Computed values

With B2GP-PLYP-D3(BJ)//ωB97X-D3(BJ), we obtain for the gas-phase dissociative electron attachment e⁻ + SnFI → SnI⁻ + F (remark: not checked against measurements) a thermochemical threshold energy at 0 K of 3.49 eV.
With HSE06 on r2SCAN geometries, we obtain for a Ga atom (neighbours O at 1.83, 1.85, 1.89 and 1.90 Å; nearest metal Ga at 2.66 Å; 2.74 Å from the defect) at an O vacancy (charge +2; the missing O was bonded to 1 In, 2 Ga and 1 Zn; nearest metals In at 2.4 Å, Ga at 2.5 Å, Zn at 2.5 Å, Ga at 2.7 Å and Ga at 3.3 Å) in low-density amorphous structure of InGaZnO4 at 5.53 grams per cubic centimetre (remark: such values missed their lab check; a learned potential made the glass) a quadrupole coupling C_Q of ⁷¹Ga of -23.4 MHz and a field-gradient asymmetry η of 0.51.
Calculations on the Al vacancy on the Al-terminated (100) surface of CsCl-type RuAl (bulk-terminated, minimum-surface-energy termination) with PBEsol (remark: the same calculation in r2SCAN missed its lab check on pure metals' adatoms; uses lower magnetic states in which it wasn't relaxed) yield a migration barrier of 1.42 eV and an activation energy of diffusion, formation plus migration (stoichiometric crystal at 300 °C) of 2.75 eV.
Calculations on B2 MgRh (after r2SCAN structural relaxation) with LAK + Boltzmann transport with a constant relaxation time (remark: the same calculation in r2SCAN missed its lab check on Hall coefficients for a constant mean free path) yield an ordinary weak-field Hall coefficient at 295 K (negative if electron-like) of 0.563 ×10⁻¹⁰ m³/C.
Calculations on H interstitial in amorphous In-Ga-O (In:Ga = 1:1) (S8 (180-atom structural model)) with HISS + transition-state theory with r2SCAN prefactors (remark: a learned potential made the glass; the activation energy is too high, to judge by measurements; the highest saddle's energy is only estimated) yield a log10 of the defect's diffusivity in cm²/s (charge +1, at 100 °C) of -23.7, a log10 of the defect's diffusivity in cm²/s (charge +1, at 200 °C) of -18.8, a log10 of the defect's diffusivity in cm²/s (charge +1, at 300 °C) of -15.6 and a log10 of the defect's diffusivity in cm²/s (charge +1, at 400 °C) of -13.3.
With B2GP-PLYP-D3(BJ)//ωB97X-D3(BJ), we obtain for the gas-phase dissociation TiCpMe2 → TiMe2 + Cp (remark: not checked against measurements) a bond dissociation energy at 0 K of 4.26 eV.
With transition-state theory on optB88-vdW//r2SCAN+rVV10, we obtain for the reaction O-H* + B2H6 → O-BH2* + BH3* + H2 (with further changes of bonds) on a-SiO2 (4.1 OH/nm²) (in-plane cell area 1.45 nm², pressure of the gas 10 Pa) (remark: r2SCAN+rVV10 missed its lab check on sticking probabilities; one patch of a glass that a learned potential made; other bonds change too; the slab has a lower form) a Arrhenius activation energy of the reaction from the adsorbed state (250 °C) of 0.95 eV, a log10 of the rate constant of the reaction from the adsorbed state in s⁻¹ (250 °C) of 1.9, a log10 of the reverse rate constant in s⁻¹ (250 °C) of 1.7 and a log10 of the reaction probability per collision (250 °C) of -8.7.
With PBEsol ΔSCF on r2SCAN+rVV10 geometries, we obtain for a Hf atom (bonded to 4 I, and to 2 O of the surface) of intact adsorbed HfI4 on Mo(110) slab with a p(2×1) array of O adatoms in threefold-coordinated hollows (½ monolayer) (adsorbed at an areal density of 0.89/nm²) (remark: not checked against measurements; less sure for a transition metal in a compound) a core-level Hf 4f7/2 binding-energy shift (relative to Hf bonded to 4 I in gaseous HfI4, after adding the adsorbate-free surface's work function) of -1.93 eV.
With r2SCAN+rVV10, we obtain for one He atom in glassy ZrO2 (at the migration bottleneck of one glass model, inside a ring with 4 Zr and 4 O members, centred 1.62 Å from the nearest atom before gas insertion, tightest contact 1.90 Å from guest He to host O) (remark: a learned potential made the glass) a length of the hop over the barrier of 5.0 Å, a largest net move of an atom of the glass in the hop over the barrier of 0.2 Å, a barrier of that single hop from its shallower side (at coarser settings) of 0.91 eV and a barrier of that single hop from its deeper side (at coarser settings) of 1.39 eV.
With HSE06 ΔSCF on r2SCAN+rVV10 geometries, we obtain for an S atom (in F4S, which has no bond to the surface; bonded to 4 F) of reacted SF6 (split into F4S (with no bond to the surface) and 2 × F (on Si)) on Si0.5Ge0.5(100)-(2×1):H with one H per dimer atom (adsorbed at an areal density of 0.82/nm²) (remark: its lab check passed, but had no case like this; one random arrangement of the alloy; other products may be lower; less sure, as electrons probably drifted into a level that the hole pulls down; a charge-transfer final state, so the main line may lie higher) a core-level S 2p3/2 binding energy (from the vacuum level of the adsorbate-free surface, calibrated to one measured line) of 174.40 eV.
With PBE0-D3(BJ)//ωB97X-D3(BJ), we obtain for the oxygen-transfer redox reaction MoOF4(g) + CO(g) → MoF4(g) + CO2(g) (remark: the same calculation in ωB97M-V missed its lab check on activation energies) an activation enthalpy at 298 K (from separated reactants, triplet path) of 286.8 kJ/mol.
With r2SCAN+rVV10, we obtain for EtSH adsorbed on fluorinated α-Al2O3(0001), with 15.3 bridging F per nm² (molecular adsorption, coverage 0.73 nm⁻²) (remark: not checked against measurements) an adsorption energy (negative if bound) of -0.28 eV.
Calculations on an adlayer of atomic C on W(110) (1.14 nm² cell) with rev-vdW-DF2 (remark: the surface itself rearranges) yield a work function (7.0 per nm²) of 4.92 eV, a mean Bader charge per adsorbate (7.0 per nm²) of -1.39 e, a work function (10.5 per nm²) of 5.11 eV, a mean Bader charge per adsorbate (10.5 per nm²) of -1.38 e, a work function (12.3 per nm²) of 5.50 eV and a mean Bader charge per adsorbate (12.3 per nm²) of -1.33 e.
Calculations on CH3CHCHC(ads) → CH3CCHC(ads) + H(ads) on HfSi(210) (Si termination, b < c < a setting) with RPBE//rev-vdW-DF2 yield an activation barrier from the adsorbed reactant of 1.32 eV.
Calculations on one impact of a neutral 50 eV Ar atom on bare Si(100), with buckled dimers (p(2×2)) (incident along the normal, on a line that passes 1.79 Å from Si at the top and 0.84 Å from Si 1.4 Å below the top, slab at 0 K, depths below the host's highest atom, negative above it) with r2SCAN molecular dynamics (remark: one trajectory, not a mean) yield a distance from the projectile to its nearest atom (at 0.8 fs) of 3.77 Å, a distance from the projectile to its nearest atom (at 5 fs) of 3.21 Å, a distance from the projectile to its nearest atom (at 9.2 fs) of 2.70 Å, a distance from the projectile to its nearest atom (at 13.4 fs) of 2.28 Å, a distance from the projectile to its nearest atom (at 17.8 fs) of 2.00 Å and a distance from the projectile to its nearest atom (at 22.3 fs) of 1.79 Å.
Calculations on Ti(C2H4)Br3 adsorbed on Al-terminated Al3Ti(110) with rev-vdW-DF2 yield a shortest bond from adsorbate Ti to surface Al of 2.73 Å, a shortest bond from adsorbate Ti to surface Ti of 2.77 Å, a shortest bond from adsorbate Br to surface Al of 2.50 Å, a shortest bond from adsorbate C to surface Al of 2.05 Å, a longest Ti-Br bond length within the adsorbate of 2.67 Å and a Ti-C bond length within the adsorbate of 2.37 Å.
With HSE06 on r2SCAN geometries, we obtain for a Zn atom (bonded to 4 O; 2.15 Å from the defect) at an O vacancy holding one H (charge -1; as H on metal; the missing O was bonded to 1 Ga and 2 Zn; nearest metals Zn at 1.6 Å, Ga at 1.6 Å, Zn at 2.2 Å, Zn at 2.6 Å and In at 3.3 Å) in amorphous In-Ga-Zn-O (In:Ga:Zn = 2:1:1) (remark: such values missed their lab check; a learned potential made the glass; the structure isn't a minimum in HSE06; it may ionize in a larger cell; metals trap two of the electrons, and in HSE06 such forms are almost never as stable as charge +1) a quadrupole coupling C_Q of ⁶⁷Zn of -29.0 MHz.
Calculations on the gas-phase reaction AlCl2Br → AlCl2 + Br with ωB97M(2)//PBE0-D3(BJ) (remark: not checked against measurements) yield a bond dissociation enthalpy at 298 K of 412.4 kJ/mol.
Calculations on an ordered monolayer of the phosphonic acid C4H11O3P (R-PO(OH)2 → RPO3* + H2, R = butyl) on bare Cu(111) surface (molecules packed at 3.64 per nm², 1 to a cell) with BEEF-vdW on rev-vdW-DF2 geometries (remark: not checked against measurements) yield a reaction energy per molecule (from the uncoated surface and the gas, negative if favourable) of -0.04 eV and a work function of the uncoated surface of 4.99 eV.
Calculations on hydroxylated rutile SnO2(110), with 4.7 terminal OH and 4.7 bridging OH per nm², after adsorbing 4.7 HCl per nm² (A = 1.29 nm² per surface cell) with r2SCAN+rVV10 (remark: sensitive to the slab's thickness) yield a shift of the vacuum level from the unmodified surface (against the potential deep in the slab) of 0.65 eV.
With PW6B95-D3(BJ)//ωB97X-D3(BJ) (ωB97X-V for some structures), we obtain for the gas-phase oxidative addition MoCp(CO)(NO) + NH3 → MoH(NH2)Cp(CO)(NO) (remark: the same calculation in ωB97M-V missed its lab check on transition metals' reaction enthalpies) a reaction enthalpy at 298 K of -40.6 kJ/mol.
With HSE06, we obtain for GaN (wurtzite), La content 16.7% of cation sites (zero stress, one Ga40La8N48 special quasirandom structure (SQS)) (remark: not checked against measurements) a lattice constant a of 3.322 Å and a lattice constant c of 5.333 Å.
With ωB97M-V/SMD//B3LYP-D4, we obtain for the aqueous cleavage of the Si-O bond of Si(CH=CH2)(OH)2-OSiH3 (a cluster model of a low-k film or a silane's monolayer) by H3PO4 (extra explicit waters: 3, etchant: 1 M, mechanism: associative, path: alternative to the lowest found) (remark: this method missed its lab check) a Gibbs energy barrier at 25 °C (largest rise from the reactants or any minimum reached first) of 89.8 kJ/mol.
Calculations on the silylation channel of the gas-phase AlH(CH3)2 + Si2Cl6 reaction leading to Al(SiCl3)(CH3)2 + SiHCl3 with ωB97M-V//ωB97X-D3(BJ) (remark: not checked against measurements; a far lower saddle may exist) yield an activation enthalpy at 298 K (from separated reactants, singlet path) of 55.5 kJ/mol.